First-principles data

Ni12Al3Sn (space group P4/mmm) by DFT-r2SCAN → worst-axis resistivity scaling figure of merit ρ0 × λ 21.8 ×10⁻¹⁶ Ω m², charge-current spin polarization Pj 16 %
SrAuGa (space group P-6m2) by DFT-r2SCAN → worst-axis resistivity scaling figure of merit ρ0 × λ 12.9 ×10⁻¹⁶ Ω m²